DFT results

We ran SevenNet-0 (machine-learned potential) on a (10-10) slab of La3 Ni1 Pd2 Sn3 in P-62m, No. 189 (thickness t = 6.6 Å) and found that its specific surface energy is 0.8 J/m². We ran r2SCAN meta-GGA on a (110) slab of Al4 Ir2 Ni1 Ru1 in P4mm, No. 99 (thickness t = 10.5 Å) and found that its specific surface energy is 2.2 J/m². When a (0001) slab of HfGe2 (hafnium digermanide) in P6222, No. 180 (thickness t = 7.0 Å) is calculated with DFT (PBEsol), the specific surface energy is 1.8 J/m². We ran DFT (PBEsol) on a (110) slab of Ag1 Hf1 In1 S3 in Cmcm, No. 63 (thickness t = 3.5 Å) and found that its specific surface energy is 0.8 J/m². When the (100) surface of LaRuNAs in P4/nmm (4.0 Å film) is calculated with PET-OMat-S (machine-learned potential), the specific surface energy is 1.0 J/m². When a (100) slab of In1 Mg7 Sn2 in I4/mmm, No. 139 (thickness t = 4.8 Å) is calculated with DFT (PBEsol), the specific surface energy is 0.6 J/m². We ran r2SCAN+SOC on a (110) slab of Mg1 Zn2 Zr1 in P4/mmm, No. 123 (thickness t = 8.7 Å) and found that its specific surface energy is 1.3 J/m². We ran HSE06 hybrid DFT on a (11-20) slab of Mg1 Pd4 Sn2 Sr1 in R-3m, No. 166 (thickness t = 4.5 Å) (remark: doubtful: it includes the strain energy of another functional's geometry) and found that its specific surface energy is 0.9 J/m². When a (100) slab of NaIO3 (sodium iodate) in Pnma, No. 62 (thickness t = 6.4 Å) is calculated with r2SCAN+rVV10, the specific surface energy is 0.5 J/m². When a (110) slab of In3 Te1 in P4/mmm, No. 123 (thickness t = 5.6 Å) is calculated with HSE06 hybrid DFT (remark: doubtful: it includes the strain energy of another functional's geometry), the specific surface energy is 0.3 J/m². We ran DFT (PBEsol) on the (11-20) surface of NaICl2 in P63/mmc (10.9 Å film) and found that its specific surface energy is 0.1 J/m². When a (11-20) slab of La3 N1 Zn1 in R-3c, No. 167 (thickness t = 7.0 Å) is calculated with HSE06 hybrid DFT (remark: doubtful: it includes the strain energy of another functional's geometry), the specific surface energy is 0.9 J/m². When the (100) surface of La2Rh2In3 in C2/m (9.4 Å film) is calculated with HSE06 hybrid DFT (remark: doubtful: it includes the strain energy of another functional's geometry), the specific surface energy is 0.9 J/m². When the (10-11) surface of WPd4 in R-3m (4.8 Å film) is calculated with HSE12s (remark: doubtful: it includes the strain energy of another functional's geometry), the specific surface energy is 1.7 J/m². When a (100) slab of ordered In0.6Al0.4P0.6As0.4 in Imm2, No. 44 (thickness t = 6.1 Å) is calculated with MACE-MPA-0+D3(BJ) (machine-learned potential), the specific surface energy is 0.8 J/m². We ran SevenNet-l3i5 (machine-learned potential) on a (11-20) slab of Al1 Au1 Nb1 in P-6m2, No. 187 (thickness t = 8.7 Å) and found that its specific surface energy is 1.2 J/m². We ran r2SCAN+SOC on a (001) slab of S1 Sc1 Se1 in C2/m, No. 12 (thickness t = 15.1 Å) (remark: doubtful: it includes the strain energy of another functional's geometry) and found that its specific surface energy is 0.4 J/m². When a (100) slab of Ag4 Au1 In1 in Cmmm, No. 65 (thickness t = 4.1 Å) is calculated with BEEF-vdW (remark: doubtful: it includes the strain energy of another functional's geometry), the specific surface energy is 0.8 J/m². We ran r2SCAN+rVV10 on a (100) slab of Ni1 P1 Ta1 in Pnma, No. 62 (thickness t = 9.1 Å) and found that its specific surface energy is 2.9 J/m². We ran DFT (PBEsol) on the (110) surface of Li2CaBr4 in C2/m (4.0 Å film) and found that its specific surface energy is 0.2 J/m². When a (100) slab of As1 Ba1 Ga1 Rh2 in I4mm, No. 107 (thickness t = 4.2 Å) is calculated with DFT-LDA (remark: doubtful: it includes the strain energy of another functional's geometry), the specific surface energy is 1.4 J/m². When a (001) slab of Ag5 Sc6 Sn1 in Immm, No. 71 (thickness t = 14.4 Å) is calculated with r2SCAN+D3(BJ), the specific surface energy is 1.5 J/m². We ran EAM (force field) on the (110) surface of MgTiAuAg in F-43m (4.6 Å film) and found that its specific surface energy is 0.8 J/m². When the (11-20) surface of In2Al2N3P in P3m1 (5.1 Å film) is calculated with r2SCAN+SOC (remark: doubtful: it includes the strain energy of another functional's geometry), the specific surface energy is 0.8 J/m². We ran HISS on a (11-20) slab of Ga1 N1 Zr2 in R3m, No. 160 (thickness t = 8.1 Å) (remark: doubtful: it includes the strain energy of another functional's geometry) and found that its specific surface energy is 2.0 J/m². We ran r2SCAN+D3(BJ)-ATM on a (010) slab of Al1 As1 Ga2 Se3 in Cm, No. 8 (thickness t = 7.7 Å) (remark: doubtful: the cells may differ in a second way, such as a distortion that only some of them made, so their differences needn't come from the stated change) and found that its specific surface energy is 0.5 J/m². When a (010) slab of Al1 Cu1 S1 Te1 in Cc, No. 9 (thickness t = 4.0 Å) is calculated with HSE06 hybrid DFT, the specific surface energy is 0.3 J/m². When a (110) slab of Fe1 Ni4 Pd1 in C2/m, No. 12 (thickness t = 12.8 Å) is calculated with r2SCAN meta-GGA, the specific surface energy is 2.4 J/m². When a (001) slab of S2 Te2 Y3 in C2/m, No. 12 (thickness t = 21.5 Å) is calculated with HSEsol (remark: doubtful: it includes the strain energy of another functional's geometry), the specific surface energy is 0.4 J/m². We ran mBEEF on a (100) slab of monoclinic hafnium dioxide (thickness t = 10.0 Å) (remark: doubtful: it includes the strain energy of another functional's geometry) and found that its specific surface energy is 1.7 J/m². When the (11-20) surface of Ga3Al2PSb4 in R3m (4.2 Å film) is calculated with HSE06 hybrid DFT (remark: doubtful: it includes the strain energy of another functional's geometry), the specific surface energy is 0.4 J/m². When a (001) slab of β-lead(IV) oxide (thickness t = 3.4 Å) is calculated with SCAN (remark: doubtful: it includes the strain energy of another functional's geometry), the specific surface energy is 1.0 J/m².